Within LAK, S substituting for N (site 1 of 2) in beta-Ge3N4 [P63/m] (1 in 16) (remark: doubtful: it includes the strain energy of another functional's geometry) is found to have a substitution energy of 2.93 eV.
Rh substituting for Mo in MoCoAl<sub>2</sub> [P4/mmm, no. 123] (1 in 8) was studied in PBE, where its substitution energy equals -1.30 eV.
Within r2SCAN, Hg substituting for In (site 1 of 3) in InGaSb<sub>2</sub> [P1, no. 1] (1 in 6) is found to have a substitution energy of 0.92 eV.
A palladium-for-platinum substitution (PdPt) in Cl4PtRb2 [P4/mmm, #123] (1 in every 4 substituted) was studied in PBEsol, where its substitution energy equals -0.30 eV.